DFT results

Q: What does r2SCAN+rVV10 give for a neutral P atom on Si's site in clean silicon(001)-2×1 with its top two layers of germanium (2.36 nm² cell) (remark: this method missed its lab check; may include the trapping of the dopant's carrier)?
A: The segregation energy from the ninth atomic layer to the third atomic layer (between the dimer rows) (negative if favourable) is -0.09 eV, the segregation energy from the ninth atomic layer to the third atomic layer (under a dimer row) (negative if favourable) is -0.56 eV, the segregation energy from the ninth atomic layer to the fourth atomic layer (between the dimer rows) (negative if favourable) is -0.15 eV, the segregation energy from the ninth atomic layer to the fourth atomic layer (under a dimer row) (negative if favourable) is -0.41 eV and the segregation energy from the ninth atomic layer to the sixth atomic layer (negative if favourable) is -0.15 eV.

Q: What does r2SCAN+rVV10 give for the etch step (*Ge)(*GeH)(*Si)Si(OH) + H2O(g) → (*GeH)(*Si)Si(OH)2 + *GeH (H2O breaking the Si-Ge back bond) on Si₀.₅Ge₀.₅(100)-(2×1):H (one H per dimer atom) (at the Si that starts bonded to O at 1.66, Si at 2.36, Ge at 2.40 and Ge at 2.47 Å, whose 2.40 Å bond breaks, 1.22 nm² cell) (remark: one random arrangement of the alloy)?
A: The zero-point correction to the activation barrier (from the adsorbed state) is -0.05 eV, the zero-point correction to the transition-state energy (relative to the separated reactants) is 0.03 eV, the zero-point correction to the adsorption energy before reaction is 0.08 eV and the zero-point correction to the reaction energy (from the separated reactants to the product) is 0.02 eV.

Q: What does HSE give for the Σ3 (111̄)/(1̄1̄5) asymmetric tilt boundary with a [11̄0] tilt axis in diamond-structured Ge (remark: not checked against measurements; may depend on the cell's size)?
A: The grain boundary energy is 0.616 J/m².

Task: estimate the PBEsol + non-self-consistent spin-orbit coupling on rescaled r2SCAN geometries result for a freestanding 1.1-nm-thick (100)-oriented thin film of CoSi in No. 198 (20 atomic layers, both faces Co/Si-terminated and cut 0.87 Å above the next Co/Si layer, with 5.2 F atoms/nm² adsorbed in an ordered layer on the top face, 300 K, current along the more conductive in-plane <100> axis) (remark: not checked against measurements; functionals differ widely on its moments).
Answer: ballistic conductance per width 3.40 G₀/nm, ballistic conductance per cross-sectional area 0.240 ×10¹⁵ S/m², ratio to the bulk's ballistic conductance per area 3.23, ratio to the bulk's conductivity (at the same constant relaxation time) 2.12 and ratio to the clean film's ballistic conductance (along the same crystal direction) 0.681

Task: estimate the r²SCAN result for O vacancy in amorphous Al₂O₃ stack with Pt(111) electrodes (2.2 Å from the electrode's outer plane at interface 2, at a site bonded to 2 Al + 1 Pt, 9.9×10¹³ per cm²) (remark: one site in one model; not checked against measurements).
Answer: formation energy at the electrode's Fermi level (against O2 molecules) 3.73 eV, scavenging energy to move this site's O into the electrode (negative if favourable) (between the electrode's inner atoms) 4.61 eV and energy to move this site's O to the nearer interface (negative if favourable) 2.40 eV

Q: What does r²SCAN give for Ta replacing Si in 4H-CSi (on the 2a site with 4 C neighbours at a mean 1.88 Å)?
A: The distance from the Ta atom to its nearest neighbour, C (charge 0) is 2.03 Å and the displacement of the Ta atom from the lattice site (charge 0) is 0.16 Å.

Q: What does r²SCAN give for H_O (one H on an O site) in amorphous In-Ga-Zn oxide with In:Ga:Zn = 2:3:1 (charge 0, with H bonded to In at 1.94 Å, In at 2.08 Å, and 2.59 Å from the nearest O) (remark: a learned potential made the glass)?
A: The Bader charge of H is -0.48 e.

Q: What does r2SCAN+rVV10 give for the etch step (*Si)3Si(CH3) + HF(g) + HF(g) → (*Si)2SiF(CH3) + *SiH + HF(g) (HF breaking the Si-Si back bond, with a second HF as the proton's relay) on Si(111), with one CH3 on each top Si atom (1.15 nm² cell)?
A: The zero-point correction to the activation barrier (from the adsorbed state) is -0.04 eV, the zero-point correction to the transition-state energy (relative to the separated reactants) is 0.08 eV, the zero-point correction to the co-adsorption energy of both molecules before reaction is 0.12 eV and the zero-point correction to the reaction energy (from the separated reactants to the separated products) is 0.05 eV.

Task: estimate the DD-RSH-CAM result for Ir replacing Al in CuAu-I Ga₀.₅Al₀.₅As (an ordered alloy) (remark: spin-orbit coupling matters here, and is left out; less sure for a partly filled d or f shell; a charge may not be stable).
Answer: transition level above valence band (-1/-2) 1.93 eV and transition level below conduction band (-1/-2) 0.11 eV

Task: estimate the optB88-vdW//r2SCAN+rVV10 result for the reaction Ru(EtCp)2 → Ru(EtCp)* + EtCp* (Ru(EtCp)2 = bis(ethylcyclopentadienyl)ruthenium) at a full inhibitor layer of aniline (bound by aniline → C6H6N* + ½ H2; 2.0 per nm²) on bare Co(0001) (1.47 nm² cell) (remark: not checked against measurements; from a constrained structure, not a true saddle; the inhibitors move aside, over an unknown barrier).
Answer: transition-state energy (relative to the separated reactants) 0.64 eV, activation barrier (from the adsorbed state) 1.93 eV and shift of the transition-state energy by the inhibitor (inhibited less uninhibited surface, each at its best site) 1.09 eV

Task: estimate the HSE06 on r2SCAN geometries result for 4H-SiC (P63mc) doped with phosphorus to 1.3×10²¹ cm⁻³ (2.78% of the carbon sites) (periodic array of neutral dopants, site beside 4 Si (hexagonal), at the undoped r2SCAN lattice, site symmetry 3m, no spin-orbit coupling) (remark: this method missed its lab check; another form is close in energy, and other methods may prefer it).
Answer: optical effective mass (undoped host with as many electrons in rigid bands) 0.433 m_e and unscreened plasma energy (undoped host with as many electrons in rigid bands) 2.07 eV

Task: estimate the rev-vdW-DF2 result for an adlayer of MoCp on Mo(321) (1.67 nm² cell) (remark: not checked against measurements).
Answer: mean formation energy per adsorbate (0.6 per nm², against Mo(s), CH4(g) and H2(g)) 3.78 eV, mean formation energy per adsorbate (1.2 per nm², against Mo(s), CH4(g) and H2(g)) 3.60 eV, mean formation energy per adsorbate (1.8 per nm², against Mo(s), CH4(g) and H2(g)) 3.66 eV, mean formation energy per adsorbate (2.4 per nm², against Mo(s), CH4(g) and H2(g)) 3.63 eV, mean formation energy per adsorbate (3.6 per nm², against Mo(s), CH4(g) and H2(g)) 4.12 eV and mean formation energy per adsorbate (4.2 per nm², against Mo(s), CH4(g) and H2(g)) 4.34 eV

Q: What does scalar-relativistic PBE0 give for the chromium–germanium neutral-atom pair in isolation (lowest electronic state found, relative to the separate atoms) (remark: not checked against measurements)?
A: The interaction energy (1.2 Å apart) is 40.46 eV, the interaction energy (1.3 Å apart) is 25.35 eV, the interaction energy (1.4 Å apart) is 15.84 eV, the interaction energy (1.5 Å apart) is 9.740 eV, the interaction energy (1.6 Å apart) is 5.768 eV and the interaction energy (1.8 Å apart) is 1.477 eV.

Q: What does GGA-PBEsol give for a (111) superlattice of perovskite SrTiO3 and BaTiO3 (1 and 3 cation planes in turn, stress-free, space group R3m, pseudocubic axes a ≤ b ≤ c, single domain at 0 K and fixed strain) (remark: the same calculation in r2SCAN+rVV10 missed its lab check; functionals disagree over twofold along one direction; the cell is polar, so this may be a frozen ferroelectric's response; omits the quantum motion that keeps real SrTiO3 non-polar)?
A: The mean static permittivity is 80.8, the static permittivity normal to the layers is 45.9, the static permittivity along a is 81.0, the static permittivity along b is 81.0 and the static permittivity along c is 80.4.

Task: estimate the ωB97X-D3(BJ) result for gaseous Bi(NMe2) (name: (dimethylamido)bismuth) (remark: a ground state's spin is unsure).
Answer: zero-point energy 2.212 eV

Q: What does harmonic transition-state theory on optB88-vdW//rev-vdW-DF2 give for the step in which adsorbed Al(C₂H₅)₃ and adsorbed CuCl react to give adsorbed Al(C₂H₅)₃Cl and adsorbed Cu on Al-terminated θ-CuAl₂(001) (remark: the same calculation in rev-vdW-DF2 missed its lab check on barriers; further bonds break past the saddle)?
A: The log10 of the forward rate constant in s⁻¹ (200 °C, per site at unit coverages) is 6.9, the log10 of the forward rate constant in s⁻¹ (300 °C, per site at unit coverages) is 7.8 and the log10 of the forward rate constant in s⁻¹ (400 °C, per site at unit coverages) is 8.4.

Q: What does PBEsol on r2SCAN+rVV10 geometries give for an antipolar Pbca Hf₀.₅Zr₀.₅O₂ (201) slab in vacuum (7 cation layers) (indexed on a 10.0 × 5.2 × 5.1 Å cell, Hf and Zr in alternate planes, bare) (remark: not checked against measurements)?
A: The surface energy (mean of both faces) is 1.5 J/m2, the energy relative to the bulk monoclinic (P21/c) phase is 543.8 meV per cation, the energy of the crystal that it was cut from relative to the bulk monoclinic (P21/c) phase is 40.9 meV per cation and the magnitude of the difference between its faces' vacuum levels is 0.04 eV.

Task: estimate the r²SCAN result for monoclinic HfO₂ (P21/c) with Al on 6.25% of its metal sites, 1.56% of its O sites vacant as charge compensation and an extra 1.56% vacant without it (stress-free, one quasi-random Hf30Al2O62 cell) (remark: not checked against measurements).
Answer: energy relative to the polar Pca21 phase -39.8 meV per formula unit

Q: What does ωB97X-D3(BJ) give for gaseous TiCl3(OEt)⁺ (doublet, cation of: trichloro(ethoxo)titanium) (remark: the ion is at best metastable)?
A: The highest Hirshfeld spin population on one Cl atom is 0.03 and the Hirshfeld spin population on the ethoxo ligand is 0.94.

Task: estimate the B2GP-PLYP-D3(BJ)//ωB97X-D3(BJ) result for the gas-phase DEA reaction e⁻ + ScH → Sc + H⁻ (remark: not checked against measurements; a ground state's spin is unsure).
Answer: thermochemical threshold energy at 0 K 1.61 eV

Q: What does r²SCAN give for an O atom (bonded to 3 In and 1 Zn; 3.83 Å from the defect) at interstitial H (charge +1; as a hydroxyl; nearest metals Zn at 2.4 Å, In at 2.7 Å, In at 2.9 Å, In at 2.9 Å and In at 2.9 Å) in a-In–Ga–Zn–O with cation ratio In:Ga:Zn = 5:1:3 (remark: not checked against measurements; a learned potential made the glass; includes a lasting rearrangement of the glass; without the cell's charged background, about 0.2 eV higher per unit of positive charge; with the core hole its sign may differ)?
A: The initial-state O 1s binding-energy shift (relative to its element's mean in the defect-free film) is 0.30 eV and the initial-state O 1s binding-energy shift (relative to the same atom without the defect) is -0.11 eV.

Task: estimate the rev-vdW-DF2 result for the carbon-depositing step CCHCHCHCC* → CCHCHCHC* + C* on the (111) face of iridium (remark: this method missed its lab check).
Answer: activation barrier from the adsorbed reactant 0.90 eV

Task: estimate the PBE0-D3(BJ)//ωB97X-D3(BJ) result for gaseous GaMeI (name: iodo(methyl)gallium) (remark: not checked against measurements; probably a little low, as the bonds to iodine come out too short).
Answer: vertical electron affinity 1.39 eV and anion vertical detachment energy 2.34 eV

Task: estimate the HSE06 on r2SCAN geometries result for an O atom (bonded to 3 In and 1 Ga; 3.98 Å from the defect) at interstitial H (charge -1; as a hydroxyl; nearest metals In at 2.6 Å, Ga at 2.6 Å, In at 2.8 Å, In at 2.8 Å and In at 3.1 Å) in amorphous In-Ga-O with In:Ga = 3:1 (remark: such values missed their lab check; a learned potential made the glass; it may ionize in a larger cell; metals trap two of the electrons, and in HSE06 such forms are almost never as stable as charge +1; includes a lasting rearrangement of the glass).
Answer: quadrupole coupling C_Q of ¹⁷O 4.05 MHz

Task: estimate the r2SCAN+rVV10 result for Sc-substituted AlN (layered hexagonal, no buckling allowed, 16.7 cation% Sc in total, packed plane by plane into adjoining basal planes) (stress-free, Al40Sc8N48 cell).
Answer: effective coordination number of Al 4.7, mean bond length of Al 1.972 Å, effective coordination number of Sc 4.7, mean bond length of Sc 2.052 Å, effective coordination number of N 4.7 and mean bond length of N 1.983 Å

Q: What does r2SCAN with HSE06 band edges give for Sn replacing La in hexagonal La₂O₃ in No. 164 (remark: r2SCAN misplaces the host's 4f levels; the host's gap may be too narrow; this method missed its lab check)?
A: The transition level above valence band (+1/-1) is 2.90 eV and the transition level below conduction band (+1/-1) is 2.39 eV.

Q: What does rev-vdW-DF2 give for a 4-atom silver nucleus on the clean α-Al₂O₃(0001) surface (lowest form found, unreacted with the surface) (remark: the same calculation in r2SCAN+rVV10 missed its lab check; the flat form isn't level)?
A: The binding energy per atom against isolated adatoms (positive if bound) is 1.16 eV, the energy to detach one atom as an isolated adatom is 1.88 eV, the energy per atom relative to the bulk metal is 0.95 eV, the binding energy per atom against free atoms (positive if bound) is 1.81 eV and the energy to split into adsorbed clusters of 2 and 2 atoms is 0.75 eV.

Q: What does HSE give for the N-vacancy pair (N_O–v_O) in wurtzite OZn (charge 0, spin 1/2, about Cs symmetry, nucleus: O with 4 Zn at 1.95 to 1.99 Å, 1.95 Å from the atom with the most spin, mean of 2 alike) (remark: this charge is never the stable one)?
A: The principal ¹⁷O hyperfine value (smallest in size) is -20.0 MHz, the principal ¹⁷O hyperfine value (middle in size) is -20.1 MHz, the principal ¹⁷O hyperfine value (largest in size) is -32.9 MHz and the core-polarization part of the isotropic ¹⁷O hyperfine coupling is 3.11 MHz.

Task: estimate the PBE0-D3(BJ) result for the gas-phase reaction In(vinyl)3 → In(vinyl)2 + vinyl (remark: not checked against measurements).
Answer: bond dissociation enthalpy at 298 K 291.2 kJ/mol and reaction entropy at 298 K and 1 bar 184 J/(mol K)

Q: What does HSE06+rVV10 on r2SCAN+rVV10 geometries give for single Mg atom on S-deficient freestanding monolayer 1T-ZrS₂, one S atom removed from the top surface (where it lands from above, in a periodic sheet of 47 atoms) (remark: the spin state depends on the k-mesh)?
A: The highest filled level relative to the vacuum (on the atom's side) is -4.92 eV and the lowest empty level relative to the vacuum (on the atom's side) is -4.64 eV.

Q: What does r2SCAN on HSE06 geometries give for the P-H pair (P_Si–Hᵢ) in alpha-quartz O₂Si in No. 154 (charge +1, spin 1/2, about C1 symmetry, nucleus: O with 2 Si at 1.61 to 1.63 Å, 2.85 Å from the atom with the most spin) (remark: this charge is never the stable one; in a test radical the isotropic part was over 25% off the all-electron value)?
A: The isotropic ¹⁷O hyperfine coupling a is -6.40 MHz and the axial ¹⁷O hyperfine coupling b (A∥ = a + 2b) is -2.32 MHz.

Q: What does PBE0-D3(BJ)//ωB97X-D3(BJ) give for the gas-phase ion-pair formation e⁻ + BF(NH2)2 → BF(NH2)⁺ + NH2⁻ + e⁻ (remark: not checked against measurements)?
A: The thermochemical threshold energy at 0 K is 12.16 eV.